Computed values

* tetragonal V₂SeO₆ (P4₂/mnm, No. 136): PBE+U largest spin moment on one atom 1.080 μB
* BaLuMn4O7 (Cc): r2SCAN meta-GGA net moment 0.08 μB/atom
* hexagonal Ti₆BSi₂ (P6̄2m, No. 189), under biaxial strain of -0.8% in the (0001) plane: r2SCAN meta-GGA calculated band gap 0.00 eV
* tetragonal CdHgTe₂ (P4/mmm, No. 123): r2SCAN meta-GGA lattice constant a 4.314 Å, lattice constant c 6.071 Å, density 8.350 g/cm³, mean distance to the nearest neighbour 3.035 Å
* zinc blende ZnO: GW (G0W0@PBE) calculated band gap 1.68 eV; vs expt.: band gap = 3.27 eV (zinc blende)
* tetragonal TlInBi₂ (P4/mmm, No. 123): DFT (PBEsol) lattice constant a 4.082 Å, lattice constant c 7.022 Å, density 10.46 g/cm³, mean distance to the nearest neighbour 3.285 Å
* trigonal WMoSe₂Te₂ (P3m1, No. 156), [112̄0] axis strained uniaxially by +0.75%: DFT-LDA (remark: doubtful) mean electron mass 0.57 m_e
* trigonal In₂NP (P3m1, No. 156): DFT (PBE) volume 20.9 Å³/atom